Calculated properties

Compound; Space group; Functional; in-plane (ab) electron effective mass [m_e]; Electron effective mass along c [m_e]
rhombohedral ZnCdSe2; R3m; r²SCAN+rVV10; 0.11; 0.12